Computed values

We ran r2SCAN+D3 on non-crystalline Ga15Ge20Si20S45 (at.%) (remark: a learned potential made the glass) and found that its energy of formation per atom is -0.333 eV atom⁻¹.

We ran r²SCAN on non-crystalline (SrO)0.568(SiO2)0.295(Al2O3)0.136 (remark: a learned potential made the glass) and found that its energy of formation per atom is -3.181 eV atom⁻¹.

When amorphous Sb24Ge13S63 is calculated with r2SCAN+D3 (remark: a learned potential made the glass), the energy of formation per atom is -0.255 eV atom⁻¹.

When amorphous La₁₉.₃Al₁₁.₉Si₇.₃O₆₁.₅ is calculated with r²SCAN (remark: a learned potential made the glass), the energy of formation per atom is -3.406 eV atom⁻¹.

We ran r²SCAN on non-crystalline Ta0.44Si0.36La0.2O1.06N0.71 (remark: a learned potential made the glass) and found that its energy of formation per atom is -2.281 eV atom⁻¹.

We ran r²SCAN on non-crystalline (Al2O3)0.429(MgO)0.271(SiO2)0.214(TiO2)0.086 (remark: a learned potential made the glass) and found that its energy of formation per atom is -3.06 eV atom⁻¹.

We ran r²SCAN on non-crystalline (SiO2)0.519(Ta2O5)0.259(La2O3)0.222 (remark: a learned potential made the glass) and found that its energy of formation per atom is -3.195 eV atom⁻¹.

When amorphous Si43.5Al40.5Y16 oxynitride with 25% N is calculated with r²SCAN (remark: a learned potential made the glass), the energy of formation per atom is -2.628 eV atom⁻¹.

When non-crystalline Ga11Ge18As27S44 (at.%) is calculated with r2SCAN+D3 (remark: a learned potential made the glass), the energy of formation per atom is -0.236 eV atom⁻¹.

When non-crystalline Ge13As24S63 (at.%) is calculated with r2SCAN+D3 (remark: a learned potential made the glass), the energy of formation per atom is -0.153 eV atom⁻¹.

We ran r2SCAN+D3 on amorphous As27Si18S28.6Te26.4 (remark: a learned potential made the glass) and found that its energy of formation per atom is -0.191 eV atom⁻¹.

We ran r2SCAN+D3 on non-crystalline Si15Te85 (at.%) (remark: a learned potential made the glass) and found that its energy of formation per atom is 0.0662 eV atom⁻¹.